Computed values

Formula & Case & Functional & Remark & Result \\
\hline
hexagonal Mo2GaC(10-10) grown on tetragonal TiAl(001) & - & r²SCAN+rVV10 & - & work of separation 3.78 J/m^2; shortest interfacial contact distance 2.11 Å; CPD -0.44 eV \\
cubic GeTe(100) grown on tetragonal Ba3TiS5(001) & - & r²SCAN+rVV10 & - & work of separation 0.72 J/m^2; shortest interfacial contact distance 2.24 Å; interface dipole barrier 1.62 eV \\
tetragonal MgSiAs2(101) with a tetragonal CdSiAs2(101) overlayer, fit 2 & - & r²SCAN+rVV10 with HSE06 band edges & not checked against measurements & Ev(CdSiAs2) - Ev(MgSiAs2) 0.41 eV; Ec(CdSiAs2) - Ec(MgSiAs2) 0.11 eV \\
phosphorus sitting on germanium or silicon sites where the SiO2 layer meets the underlying Si0.75Ge0.25(001) & 1.66×10¹⁴ cm⁻² & HSE06 hybrid DFT & a nearly equal site gives another shift; an idealized interface; this method failed its lab check & segregation energy from bulk Si0.75Ge0.25 -0.04 eV \\
monoclinic Cu2GeSe3(010) grown on tetragonal MgAs4(100) & - & r²SCAN+rVV10 & - & work of separation 0.69 J/m^2; shortest interfacial contact distance 2.32 Å; interface dipole barrier 0.33 eV \\
TaB on InP(110) & - & r²SCAN with HSE06 band edges & this method failed its lab check & Ec − EF at the interface 0.35 eV; EF − Ev at the interface 0.99 eV \\
NaNbO3/YSc0.25In0.75O3 heterojunction on a (001) NaNbO3 substrate & - & a dielectric-dependent hybrid + SOC & this method failed a lab check: barrier for electrons & Ec(YSc0.25In0.75O3) - Ec(NaNbO3) 2.422 eV \\
LaPd3 on an AlN(10-10) substrate & - & r2SCAN meta-GGA & - & interfacial energy γ 1.65 J/m^2 \\
orthorhombic TiSi(001) grown on cubic CdTe(110) & - & r²SCAN+rVV10 & this method failed a lab check: work of separation & work of separation 1.15 J/m^2 \\
cubic SrTe(100) with an orthorhombic SrGd2O4(001) overlayer & - & r²SCAN+rVV10 with HSE06 band edges & 4f levels left out & Ev(SrGd2O4) - Ev(SrTe) -2.06 eV; Ec(SrGd2O4) - Ec(SrTe) 0.83 eV \\
CuAu(101)/CaMoO4(001) stack & - & r²SCAN+rVV10 & - & film–substrate separation 2.37 Å \\
VRh on an AlGaN2(000-1) substrate & - & r²SCAN with HSE06 band edges & this method failed its lab check & Ec − EF at the interface 1.88 eV; EF − Ev at the interface 2.30 eV \\